DFT results

formula, space group, case, method, remark, result
SrInP, Pnma, "(100) surface, 7.4 Å film", DFT (LDA), doubtful, vacuum work function 3.7 eV
Hf4SiN3, P63/mmc, "neutral Hf vacancy (6-fold site), 48-atom cell, from the pure elements", DFT-PBEsol, doubtful, E_f 2.4 eV
monoclinic As3BiSe6, "P2_1/m, no. 11", "(010) surface plane, 7.7 Å thick", DFT (LDA), -, electron affinity χ 4.8 eV
triclinic intermetallic Ta2Ru5Al3, "P-1, no. 2", "neutral Al antisite on the Ta site (AlTa), calculated in a cell of 30 atoms", SG4, -, electronic DOS in a window of about ±0.4 eV centered on the Fermi energy 0.477 states/eV per atom